DFT results

We ran HSE06 on a defect pair of a Mg-for-Hf substitution and an Y-for-Zr substitution in monoclinic ordered Hf0.5Zr0.5O2 (#7) (an ordered alloy) (remark: the host may rearrange around Mg_Hf–Y_Zr(+1); shallow levels aren't counted) and found that its highest thermodynamically stable charge state is 1 e.

When an Al-for-Sc substitution in cubic scandium(III) oxide (#206) is calculated with HSE06 (remark: shallow levels aren't counted), the highest thermodynamically stable charge state is 1 e and the minimum stable defect charge q is -1 e.

We ran HSE06 on P on Si's site next to interstitial F in 4H-SiC (P63mc) (remark: shallow levels aren't counted) and found that its highest thermodynamically stable charge state is 2 e and its minimum stable defect charge q is 0 e.

We ran HSE06 on a defect pair of a N-for-P substitution and a Ga vacancy in gallium monophosphide (remark: N_P–v_Ga can rearrange into a lower defect; shallow levels aren't counted) and found that its highest thermodynamically stable charge state is 0 e and its minimum stable defect charge q is -3 e.

We ran HSE06 on a defect pair of a Ge-for-Al substitution and a La-for-Al substitution in alpha-aluminium oxide (#167) (remark: shallow levels aren't counted) and found that its highest thermodynamically stable charge state is 3 e.

When a defect pair of a N-for-O substitution and an O vacancy in bixbyite indium sesquioxide (#206) is calculated with HSE06 (remark: the host may rearrange around N_O–v_O(+6); N_O–v_O(+6) may not be converged; shallow levels aren't counted), the highest thermodynamically stable charge state is 6 e.

When a defect pair of substitutional In and substitutional Zn in elemental silicon is calculated with HSE06 (remark: shallow levels aren't counted), the highest thermodynamically stable charge state is 0 e and the minimum stable defect charge q is -1 e.

When F on N's site next to interstitial H in wurtzite GaN (P63mc) is calculated with HSE06 (remark: shallow levels aren't counted), the highest thermodynamically stable charge state is 3 e and the minimum stable defect charge q is 1 e.

When Mg on Si's site next to interstitial Na in α-quartz SiO2 (P3221) is calculated with HSE06 (remark: the host may rearrange around Mg_Si–Na_i(+2); shallow levels aren't counted), the highest thermodynamically stable charge state is 2 e.

When a defect pair of a Be-for-Ga substitution and a Cl-for-O substitution in beta-gallia (#12) is calculated with HSE06 (remark: shallow levels aren't counted), the highest thermodynamically stable charge state is 2 e and the minimum stable defect charge q is 0 e.

We ran HSE06 on a defect pair of a Mg vacancy and a Mg vacancy in magnesium monoxide (remark: the host may rearrange around v_Mg–v_Mg(+1); a lower state of v_Mg–v_Mg(+1) may be missing; shallow levels aren't counted) and found that its highest thermodynamically stable charge state is 1 e.

When Cu on Ga's site next to N on As's site in zinc-blende GaAs (F-43m) is calculated with HSE06 (remark: shallow levels aren't counted), the highest thermodynamically stable charge state is 0 e and the minimum stable defect charge q is -2 e.